Relaxed structures from a DFT study of a Si dangling bond (backed by two O and one Si) near the interface of SiO2 on Si0.75Ge0.25(110) strained to Si

They can include metastable forms and reference structures, such as a clean host or a free molecule. Learned potentials proposed many of the starting structures, and made any amorphous part.

A reaction's end (ClGe24H7O74Si128), relaxed in r2SCAN:
234
Lattice="10.8886 0 0 0 11.5491 0 -0.1192 0.8476 31.2664" pbc="T T T"
Si 1.489 4.082 0.545
Si 1.494 0.309 0.619
Si 7.93 2.14 0.635
Si 7.959 6.062 0.634
Si 1.454 7.886 0.635
Si 2.844 6.015 0.7
Si 2.723 9.866 0.695
Si 2.892 2.196 0.77
Si 6.683 4.115 0.839
Si 6.705 8.021 0.831
Si 8.068 9.925 0.812
Si 6.622 0.201 0.856
Si 0.005 0.29 2.503
Si 9.495 2.187 2.452
Si 0.012 4.107 2.454
Si 9.496 6.016 2.459
Ge 0.018 7.941 2.564
Si 9.538 9.912 2.623
Si 4.025 6.041 2.721
Si 3.987 9.894 2.684
Si 5.342 0.239 2.783
Si 4.042 2.174 2.782
Ge 5.399 4.114 2.807
Ge 5.396 7.987 2.787
Si 1.245 0.262 4.535
Si 8.163 2.186 4.458
Si 1.289 4.153 4.482
Si 8.205 6.038 4.488
Si 6.788 0.282 4.611
Ge 2.616 2.193 4.64
Si 6.861 4.123 4.649
Si 2.671 6.041 4.609
Si 1.303 7.937 4.604
Ge 2.65 9.894 4.629
Ge 8.188 9.897 4.602
Si 6.829 7.94 4.663
Si 10.861 0.242 6.5
Ge 9.477 2.167 6.467
Ge -0.012 4.148 6.485
Si 5.481 4.142 6.547
Si 4.091 6.04 6.502
Si 9.507 6.086 6.456
Si -0.016 7.977 6.546
Si 5.467 0.254 6.553
Ge 4.087 2.206 6.579
Si 5.444 7.969 6.565
Si 4.092 9.895 6.553
Si 9.523 9.887 6.574
Ge 8.141 6.065 8.416
Ge 1.361 0.269 8.457
Si 6.808 0.266 8.477
Si 2.717 2.223 8.517
Si 8.142 2.191 8.454
Si 1.35 4.109 8.465
Si 6.793 4.104 8.48
Ge 2.732 6.052 8.469
Si 1.353 7.997 8.472
Si 6.767 8.008 8.515
Si 2.753 9.875 8.492
Si 8.163 9.899 8.491
Si 4.036 2.208 10.445
Si 9.511 2.193 10.376
Si 0.01 4.093 10.395
Ge 5.44 4.132 10.444
Si 4.103 6.093 10.417
Ge 9.567 6.071 10.388
Si 0.044 8.025 10.434
Si 9.536 9.903 10.405
Si -0.012 11.824 10.424
Ge 5.427 11.82 10.43
Si 5.454 7.994 10.471
Si 4.059 9.867 10.456
Si 8.154 2.202 12.3
Si 1.357 4.121 12.326
Ge 2.717 6.079 12.343
Si 1.379 11.811 12.337
Si 2.709 2.198 12.372
Si 6.811 4.111 12.394
Ge 8.164 6.07 12.375
Si 1.344 8.03 12.412
Si 6.766 8.001 12.433
Si 2.745 9.909 12.411
Ge 8.188 9.903 12.377
Si 6.803 11.839 12.381
Ge 9.578 2.239 14.2
Si 4.104 2.186 14.267
Si 5.463 4.093 14.314
Si 0.04 4.178 14.26
Ge 4.123 6.083 14.336
Si 9.563 6.091 14.298
Ge 0.043 11.788 14.315
Si 5.461 11.836 14.309
Si 0.021 7.996 14.372
Si 5.462 8.043 14.407
Si 4.068 9.928 14.388
Si 9.521 9.867 14.358
Si 1.476 4.101 16.115
Si 2.808 2.186 16.201
Ge 8.298 2.228 16.225
Si 6.811 4.108 16.23
Ge 8.115 6.093 16.193
Si 8.127 9.913 16.249
Si 6.875 11.875 16.188
Si 2.721 6.048 16.255
Si 1.401 11.863 16.281
Ge 1.304 7.997 16.434
Si 6.709 8.045 16.425
Si 2.74 9.941 16.375
Si 0.22 4.155 18.038
Si 9.559 5.891 18.042
Si 4.152 2.214 18.127
Si 5.581 11.904 18.108
Si 9.729 2.271 18.164
Si 5.493 4.117 18.17
Si 4.057 5.98 18.16
Si 9.437 10.011 18.174
Si 0.065 11.784 18.219
Si 10.606 7.974 18.344
Si 4.136 10.124 18.299
Si 5.215 7.986 18.377
H 3.264 2.192 19.326
O 8.643 5.346 19.324
O 8.674 2.622 19.391
O 1.047 4.317 19.471
O 8.568 10.343 19.526
O 6.43 11.854 19.521
O 6.409 4.01 19.55
O 3.179 5.868 19.552
O 0.965 11.52 19.579
O 3.502 10.811 19.694
Si 7.979 3.985 19.918
O 5.78 7.625 19.887
O 8.369 7.792 20.186
H 8.401 6.831 20.3
Si 1.954 5.28 20.403
Si 7.399 10.95 20.443
Si 0.715 8.041 20.47
O 1.907 9.119 20.472
Si 2.077 10.74 20.461
H 8.911 8.174 20.888
O 1.118 6.557 20.965
O 6.623 9.751 21.21
Si 6.007 8.257 21.349
O 8.245 4.054 21.486
O 8.036 11.925 21.559
O 2.445 4.446 21.677
O 1.961 11.366 21.947
Cl 10.48 8.856 22.029
O 4.546 8.427 22.063
O 6.765 7.248 22.406
O 3.052 2.043 22.587
O 4.889 3.958 22.58
Si 3.304 3.634 22.747
Si 8.662 4.583 22.938
Si 7.633 0.838 23.048
O 6.518 1.993 23.025
O 9.021 6.173 22.961
Si 2.026 0.925 23.143
O 0.625 1.643 23.55
O 9.928 3.743 23.469
Si 7.931 7.245 23.546
Si 6.019 3.401 23.612
Si 4.343 8.406 23.663
O 8.95 1.313 23.829
O 7.311 4.352 23.812
O 8.25 8.831 23.77
O 6.958 11.164 23.819
O 3.041 9.262 24.055
Si 10.175 2.295 24.171
O 4.065 6.895 24.212
O 2.871 4.006 24.271
O 5.667 9.012 24.389
H 0.297 9.404 24.452
Si 7.109 9.735 24.51
O 2.569 11.76 24.494
O 5.292 3.278 25.059
O 7.717 6.761 25.09
O 0.693 9.978 25.112
Si 2.285 10.265 25.073
Si 3.839 3.795 25.565
Si 3.534 6.703 25.739
O 10.155 2.53 25.783
O 1.93 6.941 25.817
O 10.216 7.118 26.1
O 7.513 9.978 26.053
O 9.028 4.838 26.343
O 3.935 5.237 26.296
Si 8.753 6.43 26.297
O 3.232 2.674 26.535
O 4.267 7.844 26.606
O 2.845 10.085 26.585
H 6.49 12.265 26.581
Si 0.736 7.033 26.898
Si 9.459 3.406 26.959
Si 6.681 10.911 27.1
Si 3.999 9.251 27.357
O 5.274 10.206 27.364
O 8.127 2.752 27.624
O 8.106 7.017 27.65
O 1.358 1.302 27.798
O 0.83 5.757 27.871
O 0.947 8.297 27.869
Si 2.627 2.279 27.964
O 10.461 3.57 28.223
O 7.449 10.949 28.52
O 9.854 12.039 28.559
O 2.155 3.636 28.722
O 9.639 9.437 28.728
Si 0.77 4.469 28.82
O 3.716 1.481 28.861
O 7.37 4.919 28.92
O 3.758 8.806 28.901
Si 7.448 3.32 28.985
Si 7.397 6.519 29.003
Si 0.528 12.116 28.968
O 5.924 2.808 29.069
O 5.887 7.109 29.087
Si 0.318 9.174 29.052
O 1.087 10.602 29.127
Si 8.92 10.835 29.121
Si 4.79 2.055 29.924
Si 4.736 7.943 29.872
O 8.302 2.885 30.307
O 8.297 6.955 30.292
O 0.661 1.325 30.395
O 0.534 4.874 30.371
O 0.461 8.498 30.514
O 3.796 6.917 30.701
O 8.888 10.922 30.731
O 5.498 0.895 30.798
H 3.551 10.736 30.824
O 3.996 3.058 30.916
O 5.498 8.976 30.855
H 5.596 5.008 30.984

A reaction's end (ClGe24H7O74Si128), relaxed in r2SCAN:
234
Lattice="10.8886 0 0 0 11.5491 0 -0.1192 0.8476 31.2664" pbc="T T T"
Si 1.501 0.311 0.617
Si 7.94 2.144 0.628
Si 1.5 4.081 0.552
Si 7.968 6.064 0.648
Si 1.463 7.886 0.632
Si 2.856 6.017 0.687
Si 2.73 9.868 0.69
Si 6.631 0.205 0.847
Si 2.903 2.195 0.768
Si 6.689 4.117 0.836
Si 6.716 8.024 0.84
Si 8.077 9.929 0.805
Si 9.5 2.188 2.449
Si 0.011 0.292 2.499
Si 0.02 4.107 2.458
Si 9.504 6.015 2.466
Ge 0.023 7.942 2.557
Si 9.545 9.914 2.615
Si 4.031 6.04 2.712
Si 3.992 9.895 2.68
Si 5.349 0.239 2.775
Si 4.049 2.173 2.781
Ge 5.404 4.113 2.803
Ge 5.398 7.988 2.789
Si 1.246 0.262 4.533
Si 8.166 2.184 4.454
Si 1.293 4.151 4.483
Si 8.207 6.036 4.487
Si 6.791 0.28 4.605
Ge 2.619 2.19 4.637
Si 6.863 4.121 4.646
Si 2.673 6.039 4.6
Si 1.307 7.936 4.594
Ge 2.651 9.894 4.623
Ge 8.191 9.895 4.592
Si 6.831 7.939 4.662
Si 10.859 0.239 6.497
Si 5.467 0.252 6.547
Ge 9.476 2.164 6.466
Ge -0.013 4.145 6.483
Si 5.48 4.138 6.542
Si 4.091 6.036 6.495
Si 9.506 6.082 6.453
Si -0.018 7.974 6.531
Si 4.092 9.893 6.546
Ge 4.086 2.202 6.576
Si 5.443 7.966 6.56
Si 9.521 9.884 6.565
Ge 8.135 6.058 8.409
Ge 1.357 0.264 8.454
Si 6.804 0.263 8.473
Si 2.712 2.217 8.514
Si 8.139 2.186 8.453
Si 1.346 4.104 8.463
Si 6.788 4.098 8.476
Ge 2.729 6.046 8.46
Si 1.351 7.992 8.451
Si 6.762 8.002 8.511
Si 2.749 9.872 8.482
Si 8.157 9.895 8.479
Si 4.027 2.201 10.443
Si 9.505 2.186 10.377
Si 0.003 4.086 10.391
Ge 5.432 4.122 10.439
Si 4.094 6.083 10.412
Ge 9.559 6.062 10.379
Si 0.033 8.018 10.401
Si 4.052 9.864 10.446
Si 9.53 9.899 10.388
Si -0.018 11.819 10.422
Ge 5.42 11.816 10.427
Si 5.443 7.986 10.464
Si 8.152 2.194 12.306
Si 1.34 4.104 12.327
Ge 2.701 6.064 12.335
Si 1.367 11.807 12.341
Si 2.7 2.19 12.373
Si 6.799 4.095 12.391
Ge 8.147 6.055 12.36
Si 1.335 8.02 12.366
Si 6.76 7.995 12.421
Si 2.732 9.903 12.395
Ge 8.175 9.902 12.353
Si 6.793 11.838 12.382
Ge 9.546 2.221 14.235
Si 4.082 2.178 14.278
Si 5.453 4.077 14.314
Si 0.024 4.161 14.265
Ge 4.125 6.07 14.318
Si 9.545 6.069 14.276
Si -0.01 7.982 14.294
Si 9.509 9.869 14.327
Ge 0.038 11.785 14.329
Si 5.446 11.833 14.311
Si 5.453 8.036 14.392
Si 4.061 9.925 14.365
Si 1.467 4.112 16.119
Si 2.784 2.184 16.218
Si 6.783 4.094 16.244
Si 2.746 6.042 16.248
Ge 8.116 6.064 16.181
Si 8.111 9.912 16.21
Si 6.798 11.838 16.24
Ge 8.243 2.198 16.262
Ge 1.322 7.981 16.288
Si 2.724 9.925 16.336
Si 1.374 11.856 16.319
Si 6.723 8.024 16.393
Si 0.216 4.193 18.046
Si 9.552 5.942 18.045
Si 9.411 10.03 18.13
Si 4.114 2.202 18.16
Si 9.696 2.331 18.186
Si 5.48 4.105 18.203
Si 4.075 5.985 18.177
Si 10.685 8.009 18.162
Si 5.442 11.822 18.16
Si 4.029 9.987 18.321
Si 0.008 11.826 18.262
Si 5.307 7.953 18.377
H 3.205 2.183 19.345
O 8.61 5.492 19.325
O 8.667 2.753 19.406
O 8.408 10.287 19.408
O 1.095 4.312 19.454
O 6.405 4.088 19.577
O 3.177 5.936 19.559
O 0.881 11.568 19.635
O 6.276 11.78 19.578
O 3.208 10.366 19.709
O 6.043 7.676 19.849
Si 7.981 4.127 19.938
Si 1.962 5.302 20.4
Si 0.497 7.94 20.355
Si 7.351 10.934 20.435
Si 1.861 10.678 20.569
O 1.071 6.545 20.935
O 1.291 9.205 20.944
Cl 9.461 8.086 21.062
O 6.686 9.725 21.294
Si 6.066 8.231 21.367
O 8.264 4.169 21.504
O 7.998 11.984 21.468
O 2.491 4.498 21.678
O 2.091 11.473 21.94
O 4.582 8.338 22.031
H 9.853 9.932 22.343
O 6.865 7.23 22.394
O 4.941 4.022 22.606
O 3.106 2.122 22.66
O 10.206 10.766 22.668
Si 3.351 3.713 22.77
Si 7.674 0.865 22.989
O 6.503 1.982 22.996
Si 8.714 4.591 22.979
O 9.099 6.155 23.132
Si 2.078 0.983 23.161
O 10.018 3.772 23.444
H 10.636 10.515 23.498
O 0.672 1.668 23.591
Si 6.057 3.391 23.618
Si 7.991 7.249 23.581
Si 4.393 8.398 23.641
O 8.93 1.441 23.791
O 8.337 8.829 23.786
O 7.049 11.176 23.783
O 7.376 4.297 23.86
O 3.115 9.286 24.04
Si 10.209 2.329 24.159
O 4.102 6.903 24.223
O 2.914 4.108 24.29
O 5.738 9.017 24.314
Si 7.178 9.751 24.472
O 2.603 11.778 24.503
O 0.73 10.061 24.994
O 5.31 3.268 25.062
O 7.714 6.809 25.138
Si 2.343 10.28 25.054
H 0.319 9.252 25.311
Si 3.876 3.823 25.573
O 10.168 2.552 25.777
Si 3.594 6.713 25.755
O 1.985 6.95 25.859
O 7.535 9.989 26.031
O 10.261 7.15 26.108
O 4.004 5.256 26.327
Si 8.783 6.461 26.309
O 9.073 4.873 26.353
H 6.546 0.746 26.55
O 3.23 2.708 26.527
O 4.343 7.861 26.599
O 2.853 10.047 26.574
Si 0.775 7.017 26.926
Si 9.475 3.424 26.951
Si 6.709 10.937 27.067
Si 4.044 9.263 27.344
O 5.283 10.263 27.321
O 8.136 2.778 27.613
O 8.168 7.04 27.681
O 1.376 1.307 27.794
O 0.847 5.757 27.904
O 0.963 8.313 27.863
Si 2.642 2.29 27.957
O 10.473 3.567 28.223
O 7.464 10.955 28.496
O 9.867 12.048 28.552
O 2.167 3.633 28.737
O 9.657 9.45 28.712
O 3.739 1.492 28.843
Si 0.777 4.456 28.839
O 7.394 4.936 28.925
O 3.803 8.823 28.887
Si 7.464 3.336 28.98
Si 7.432 6.534 29.016
Si 0.541 12.127 28.963
O 5.938 2.83 29.067
O 5.921 7.125 29.091
Si 0.331 9.185 29.052
O 1.1 10.612 29.125
Si 8.929 10.845 29.109
Si 4.806 2.064 29.914
Si 4.761 7.951 29.87
O 8.315 2.89 30.301
O 8.323 6.964 30.312
O 0.669 1.333 30.392
O 0.532 4.86 30.386
O 0.471 8.501 30.508
O 3.804 6.927 30.683
O 8.889 10.921 30.719
O 5.516 0.9 30.782
H 3.557 10.739 30.819
O 4.007 3.055 30.913
O 5.509 8.981 30.864
H 5.605 5.016 30.979

A reaction's end (ClGe24H7O74Si128), relaxed in r2SCAN:
234
Lattice="10.8886 0 0 0 11.5491 0 -0.1192 0.8476 31.2664" pbc="T T T"
Si 1.488 4.074 0.546
Si 1.5 0.309 0.614
Si 7.935 2.14 0.634
Si 7.96 6.063 0.633
Si 1.457 7.885 0.628
Si 2.842 6.009 0.696
Si 2.726 9.865 0.693
Si 2.898 2.195 0.774
Si 6.687 4.115 0.838
Si 6.702 8.021 0.823
Si 8.069 9.925 0.802
Si 6.625 0.202 0.858
Si 0.007 0.288 2.499
Si 9.496 2.185 2.454
Si 0.012 4.106 2.456
Si 9.496 6.016 2.459
Ge 0.021 7.94 2.56
Si 9.539 9.91 2.616
Si 4.022 6.039 2.72
Si 3.987 9.894 2.685
Si 5.345 0.238 2.786
Si 4.046 2.173 2.787
Ge 5.401 4.115 2.807
Ge 5.395 7.986 2.783
Si 1.243 0.261 4.535
Si 8.162 2.185 4.461
Si 1.289 4.152 4.484
Si 8.205 6.038 4.486
Si 6.789 0.28 4.614
Ge 2.615 2.191 4.642
Si 2.671 6.039 4.611
Si 1.303 7.936 4.604
Ge 2.649 9.893 4.63
Ge 8.189 9.895 4.598
Si 6.861 4.123 4.652
Si 6.826 7.939 4.661
Si 10.859 0.241 6.502
Ge 9.475 2.166 6.471
Ge -0.013 4.147 6.488
Si 4.089 6.039 6.507
Si 9.505 6.085 6.455
Si -0.017 7.976 6.547
Si 5.466 0.253 6.556
Ge 4.085 2.204 6.582
Si 5.479 4.141 6.551
Si 5.442 7.968 6.565
Si 4.089 9.895 6.556
Si 9.521 9.885 6.573
Ge 8.137 6.063 8.411
Ge 1.356 0.268 8.461
Si 6.806 0.265 8.481
Si 2.714 2.221 8.522
Si 8.14 2.19 8.46
Si 1.347 4.107 8.471
Si 6.79 4.102 8.486
Ge 2.73 6.05 8.476
Si 1.351 7.996 8.476
Si 6.763 8.007 8.517
Si 2.75 9.875 8.496
Si 8.161 9.897 8.491
Si 9.506 2.192 10.386
Si 0.007 4.092 10.402
Si 4.099 6.091 10.427
Ge 9.562 6.068 10.381
Si 0.04 8.023 10.438
Si 9.532 9.902 10.406
Si -0.017 11.823 10.431
Ge 5.425 11.82 10.435
Si 4.032 2.206 10.451
Ge 5.436 4.129 10.454
Si 5.448 7.993 10.473
Si 4.055 9.868 10.462
Si 8.151 2.203 12.314
Si 1.354 4.118 12.336
Si 1.372 11.812 12.346
Si 2.705 2.196 12.38
Si 6.801 4.107 12.41
Ge 2.713 6.077 12.356
Ge 8.155 6.066 12.362
Si 1.342 8.029 12.416
Si 6.758 7.999 12.435
Si 2.74 9.91 12.418
Ge 8.18 9.902 12.376
Si 6.796 11.84 12.391
Ge 9.573 2.244 14.22
Si 4.087 2.183 14.286
Si 5.453 4.088 14.339
Si 0.045 4.179 14.275
Si 9.565 6.09 14.269
Ge 0.037 11.787 14.327
Si 5.451 11.837 14.318
Ge 4.114 6.079 14.357
Si 0.019 7.995 14.375
Si 5.449 8.043 14.409
Si 4.055 9.929 14.401
Si 9.519 9.864 14.352
Si 1.472 4.108 16.147
Ge 8.117 6.094 16.149
Si 2.784 2.175 16.222
Ge 8.289 2.239 16.245
Si 8.123 9.918 16.238
Si 6.87 11.88 16.195
Si 6.794 4.119 16.264
Si 2.727 6.055 16.291
Si 1.373 11.848 16.31
Ge 1.289 7.992 16.448
Si 6.712 8.041 16.415
Si 2.732 9.929 16.396
Si 9.537 5.892 18.008
Si 4.137 2.194 18.141
Si 0.21 4.167 18.071
Si 5.576 11.887 18.116
Si 9.713 2.283 18.194
Si 5.461 4.108 18.213
Si 4.048 5.995 18.22
Si 9.424 9.985 18.166
Si 4.139 10.1 18.319
Si 0.032 11.783 18.261
Si 5.268 7.974 18.401
Si 10.612 7.958 18.377
O 8.474 5.358 19.173
H 3.252 2.164 19.343
O 8.647 2.644 19.407
O 1.037 4.359 19.496
O 8.456 10.131 19.518
O 6.447 11.823 19.52
O 6.349 3.962 19.611
O 3.147 5.935 19.599
O 0.963 11.517 19.593
O 3.502 10.788 19.706
Si 7.935 4.012 19.906
O 5.989 7.653 19.875
H 8.213 6.922 20.065
H 8.473 8.458 20.163
Si 1.92 5.329 20.448
O 1.884 9.1 20.449
O 8.751 7.595 20.502
Si 0.635 8.069 20.544
Si 2.071 10.714 20.469
Si 7.378 10.902 20.457
O 1.061 6.58 21.024
O 6.599 9.736 21.273
O 8.298 4.17 21.444
Si 5.996 8.231 21.391
O 8.076 11.876 21.533
O 2.435 4.472 21.698
O 1.984 11.366 21.944
O 4.506 8.36 22.027
Cl 10.529 9.002 22.096
O 6.755 7.23 22.438
O 3.06 2.053 22.577
O 4.894 3.967 22.558
Si 3.309 3.644 22.745
O 6.569 2.023 22.934
Si 8.692 4.622 22.928
Si 7.657 0.84 23.011
O 9.07 6.197 23.024
Si 2.043 0.926 23.137
O 9.938 3.738 23.438
O 0.643 1.645 23.549
Si 7.962 7.273 23.541
Si 6.043 3.406 23.567
Si 4.31 8.393 23.638
O 8.973 1.303 23.794
O 7.326 4.365 23.776
O 8.225 8.87 23.751
O 6.941 11.204 23.803
O 3.007 9.247 24.02
Si 10.185 2.299 24.152
O 4.065 6.888 24.208
O 2.896 4.002 24.277
O 5.627 9.053 24.328
H 0.267 9.537 24.394
Si 7.075 9.763 24.479
O 2.584 11.75 24.483
O 5.322 3.248 25.018
O 7.726 6.805 25.093
O 0.694 9.968 25.14
Si 2.283 10.256 25.061
Si 3.884 3.781 25.554
Si 3.564 6.689 25.743
O 10.144 2.536 25.763
O 1.961 6.913 25.844
O 7.464 9.992 26.028
O 10.233 7.114 26.102
O 9.02 4.846 26.329
O 3.997 5.224 26.283
Si 8.761 6.444 26.29
O 3.279 2.667 26.535
H 6.45 0.728 26.583
O 4.304 7.839 26.594
O 2.861 10.064 26.564
Si 9.457 3.415 26.943
Si 0.749 7.035 26.904
Si 6.661 10.923 27.096
Si 4.006 9.237 27.353
O 5.267 10.209 27.403
O 8.131 2.756 27.619
O 8.12 7.02 27.653
O 1.374 1.308 27.786
O 0.827 5.776 27.901
O 0.96 8.31 27.861
Si 2.645 2.284 27.956
O 10.469 3.573 28.2
O 7.463 10.967 28.496
O 9.868 12.051 28.554
O 2.165 3.644 28.702
O 9.649 9.449 28.719
Si 0.773 4.466 28.816
O 3.721 1.485 28.868
O 7.384 4.92 28.924
O 3.749 8.775 28.892
Si 7.457 3.32 28.984
Si 7.408 6.52 29.002
Si 0.328 9.183 29.043
Si 0.543 12.125 28.958
O 5.932 2.812 29.073
O 5.894 7.101 29.087
O 1.099 10.61 29.121
Si 8.928 10.848 29.108
Si 4.796 2.06 29.927
Si 4.737 7.93 29.868
O 8.309 2.881 30.307
O 8.303 6.959 30.294
O 0.677 1.333 30.387
O 0.533 4.846 30.374
O 0.465 8.507 30.506
O 3.803 6.904 30.705
O 8.883 10.93 30.719
O 5.501 0.898 30.802
O 5.494 8.972 30.848
H 3.557 10.734 30.824
O 4.001 3.063 30.919
H 5.6 5.006 30.983

A reaction's end (ClGe24H7O74Si128), relaxed in r2SCAN:
234
Lattice="10.8886 0 0 0 11.5491 0 -0.1192 0.8476 31.2664" pbc="T T T"
Si 1.49 4.069 0.535
Si 1.517 0.302 0.615
Si 7.944 2.128 0.634
Si 7.969 6.055 0.636
Si 1.461 7.88 0.623
Si 2.843 6 0.702
Si 2.737 9.855 0.69
Si 2.905 2.192 0.768
Si 6.697 4.105 0.834
Si 6.715 8.014 0.821
Si 8.077 9.923 0.795
Si 6.627 0.194 0.851
Si 0.015 4.093 2.447
Si 0.013 0.276 2.492
Si 9.502 2.172 2.452
Si 9.503 6.004 2.459
Ge 0.026 7.929 2.554
Si 9.544 9.899 2.611
Si 4.027 6.033 2.721
Si 3.994 9.884 2.681
Si 5.345 0.231 2.778
Si 4.05 2.169 2.781
Ge 5.405 4.108 2.8
Ge 5.403 7.978 2.778
Si 1.246 0.248 4.528
Si 8.165 2.172 4.454
Si 1.291 4.139 4.476
Si 8.208 6.025 4.484
Si 6.79 0.268 4.604
Ge 2.617 2.179 4.635
Si 6.863 4.111 4.644
Si 2.672 6.028 4.608
Si 1.305 7.924 4.597
Ge 2.651 9.88 4.622
Ge 8.191 9.883 4.591
Si 6.831 7.926 4.657
Si 5.466 0.238 6.545
Si 10.859 0.227 6.493
Ge 9.476 2.151 6.463
Ge -0.013 4.133 6.478
Si 5.479 4.125 6.542
Si 4.091 6.024 6.5
Si 9.505 6.07 6.452
Si -0.019 7.962 6.535
Si 4.091 9.879 6.546
Ge 4.085 2.189 6.576
Si 5.443 7.953 6.557
Si 9.521 9.872 6.567
Si 8.138 2.172 8.45
Ge 8.135 6.045 8.409
Si 6.804 0.249 8.469
Ge 1.356 0.25 8.453
Si 2.712 2.204 8.514
Si 1.346 4.091 8.459
Si 6.787 4.084 8.476
Ge 2.728 6.034 8.465
Si 1.348 7.979 8.459
Si 6.762 7.989 8.51
Si 2.748 9.857 8.482
Si 8.158 9.881 8.485
Si 4.026 2.186 10.445
Si 9.505 2.173 10.373
Si 0.003 4.073 10.387
Ge 5.431 4.109 10.44
Ge 9.557 6.047 10.382
Si 4.095 6.071 10.415
Si 0.032 8.003 10.414
Si 4.052 9.847 10.445
Si 9.528 9.884 10.4
Si -0.019 11.804 10.421
Ge 5.42 11.8 10.42
Si 5.446 7.973 10.464
Si 8.148 2.18 12.298
Si 1.343 4.092 12.322
Ge 2.703 6.053 12.34
Si 1.366 11.79 12.337
Si 2.698 2.175 12.375
Si 6.797 4.082 12.392
Ge 8.148 6.041 12.367
Si 1.331 8.005 12.384
Si 6.76 7.98 12.424
Si 2.73 9.885 12.393
Ge 8.179 9.885 12.374
Si 6.793 11.821 12.371
Ge 9.554 2.208 14.215
Si 4.079 2.162 14.282
Si 0.03 4.147 14.259
Si 5.449 4.062 14.317
Ge 4.122 6.058 14.326
Si 9.546 6.053 14.287
Si -0.009 7.965 14.325
Ge 0.036 11.768 14.323
Si 5.441 11.815 14.29
Si 5.452 8.023 14.393
Si 4.053 9.907 14.363
Si 9.509 9.851 14.361
Si 1.474 4.092 16.114
Si 2.792 2.163 16.233
Ge 8.254 2.184 16.235
Si 6.789 4.074 16.239
Ge 8.11 6.048 16.19
Si 6.813 11.827 16.193
Si 2.744 6.026 16.259
Ge 1.314 7.963 16.336
Si 2.711 9.912 16.333
Si 8.114 9.896 16.258
Si 1.366 11.844 16.313
Si 6.718 8.009 16.398
Si 0.211 4.177 18.03
Si 9.547 5.931 18.052
Si 5.485 11.798 18.107
Si 4.143 2.173 18.169
Si 9.698 2.31 18.158
Si 5.493 4.087 18.199
Si 4.082 5.958 18.179
Si 10.672 7.981 18.226
Si 9.42 9.989 18.192
Si 4.048 9.992 18.286
Si 0.009 11.805 18.261
Si 5.287 7.944 18.369
H 3.247 2.144 19.364
O 8.656 2.741 19.365
O 1.092 4.294 19.435
O 8.636 5.497 19.366
O 6.391 11.689 19.471
O 6.417 4.094 19.578
O 3.209 5.875 19.574
O 8.529 10.157 19.572
O 0.922 11.58 19.614
O 3.287 10.432 19.691
Si 7.994 4.111 19.924
O 6.001 7.704 19.857
Si 1.967 5.266 20.391
Si 0.484 7.933 20.434
Si 1.925 10.697 20.533
Si 7.387 10.888 20.45
O 1.096 6.517 20.929
O 1.376 9.206 20.851
O 9.977 8.069 21.31
O 6.658 9.734 21.329
Si 5.999 8.255 21.375
O 8.313 4.107 21.487
O 7.944 12.017 21.454
O 2.451 4.436 21.672
H 9.74 7.257 21.801
O 2.127 11.502 21.908
O 4.515 8.392 22.031
H 10.046 9.354 22.156
O 6.772 7.224 22.391
O 4.918 4.067 22.592
O 3.151 2.108 22.713
Cl 10.254 10.565 22.71
Si 3.34 3.71 22.779
Si 8.712 4.625 22.942
Si 7.638 0.92 22.971
O 6.478 2.036 22.994
O 9.038 6.234 22.989
Si 2.081 0.984 23.159
O 0.666 1.723 23.517
O 10.022 3.869 23.484
Si 6.04 3.454 23.602
Si 7.887 7.251 23.581
Si 4.32 8.447 23.645
O 8.946 1.51 23.684
O 7.363 4.368 23.805
O 8.226 8.819 23.782
O 7.063 11.232 23.799
Si 10.216 2.384 24.128
O 3.03 9.303 24.06
O 4.088 6.937 24.216
O 2.903 4.124 24.291
O 5.656 9.104 24.305
Si 7.115 9.792 24.473
O 2.513 11.768 24.518
H 0.146 9.956 24.605
O 5.322 3.332 25.054
O 7.694 6.743 25.112
Si 2.294 10.279 25.134
O 0.746 9.897 25.363
Si 3.875 3.851 25.573
O 10.156 2.538 25.75
Si 3.569 6.733 25.747
O 1.966 6.956 25.832
O 7.48 10.011 26.03
O 10.222 7.107 26.09
O 9.026 4.834 26.346
O 3.991 5.28 26.324
Si 8.76 6.426 26.305
O 3.262 2.71 26.516
O 4.326 7.87 26.595
O 2.946 10.123 26.61
H 6.374 12.255 26.557
Si 9.474 3.401 26.946
Si 0.747 7.046 26.885
Si 6.672 10.931 27.105
Si 4.043 9.241 27.398
O 5.341 10.153 27.512
O 8.151 2.737 27.622
O 8.123 7.022 27.659
O 1.403 1.309 27.776
Si 2.661 2.3 27.944
O 0.836 5.763 27.857
O 0.952 8.297 27.872
O 10.489 3.562 28.199
O 7.503 11.055 28.479
O 9.906 12.073 28.554
O 2.18 3.65 28.707
O 9.653 9.474 28.714
O 3.75 1.499 28.838
Si 0.788 4.474 28.801
O 7.422 4.91 28.924
O 3.741 8.739 28.914
Si 7.482 3.31 28.987
Si 7.419 6.509 29.009
Si 0.328 9.189 29.041
Si 0.58 12.126 28.952
O 5.952 2.819 29.078
O 5.899 7.073 29.097
O 1.12 10.606 29.115
Si 8.953 10.883 29.106
Si 4.81 2.061 29.918
Si 4.745 7.903 29.881
O 8.329 2.868 30.311
O 8.314 6.957 30.297
O 0.716 1.333 30.38
O 0.545 4.867 30.356
O 0.456 8.516 30.508
O 3.82 6.876 30.725
O 8.896 10.95 30.717
O 5.508 0.893 30.79
O 5.506 8.955 30.847
H 3.568 10.725 30.821
O 4.007 3.055 30.913
H 5.616 4.992 30.974
